GFN1-xTB (tight binding) gives WMo3S8 (Imm2) (+1% biaxial strain in the (010) plane, other dimensions held) (remark: doubtful: it relaxed to a cell whose proportions differ from the given one's by over 8%) a hole effective mass (harmonic mean over directions) of 0.920 m0, a strain energy of 2.207 meV per atom and a ⟨σ∥⟩ (tension positive) of 1.972 GPa.
PBE+U predicts that Cu2InAlO4 (C2/m) (remark: doubtful) has a hole effective mass (harmonic mean over directions) of 2.946 m0.
PBEsol gives zinc-blende AlAs (F-43m) (+1% biaxial strain parallel to (001), zero out-of-plane strain) a hole effective mass (harmonic mean over directions) of 0.208 m0, a strain energy of 2.219 meV per atom and a ⟨σ∥⟩ (tension positive) of 1.486 GPa.
rev-vdW-DF2 predicts that Sn2NF (Pmn21) (-3% strain along [100], no Poisson relaxation) (remark: doubtful: the gap is so narrow that the bands may be inverted) has a hole effective mass (harmonic mean over directions) of 0.418 m0.
PBEsol gives PbSc2Te4 (I-4m2) (under an applied pressure of 3 GPa) (remark: doubtful: the gap is so narrow that the bands may be inverted) a hole effective mass (harmonic mean over directions) of 0.511 m0.
r2SCAN predicts that Y2Al3BN6 (Cm) has a hole effective mass (harmonic mean over directions) of 1.368 m0.
PBEsol gives Ca2TiPtO6 (C2/m) (ε_biax = -0.5% in the (010) plane) a hole effective mass (harmonic mean over directions) of 2.727 m0, a strain energy of 0.837 meV per atom and a ⟨σ∥⟩ (tension positive) of -2.020 GPa.
PBEsol predicts that Sr2ScTaO6 (Pmm2) (remark: doubtful) has a hole effective mass (harmonic mean over directions) of 1.443 m0.
PBE predicts that ScInGaN3 (P3m1) (-2.4% biaxial strain parallel to (10-10), zero out-of-plane strain) (remark: doubtful) has a hole effective mass (harmonic mean over directions) of 0.661 m0.
PBEsol gives Hf2ZrO6 (Immm) (remark: doubtful) a hole effective mass (harmonic mean over directions) of 0.704 m0.
PBE+D3 gives Ga2Al2Sb3As (C2) a hole effective mass (harmonic mean over directions) of 0.068 m0.
PBE gives Sr2TiSnO6 (P4/m) a hole effective mass (harmonic mean over directions) of 1.134 m0.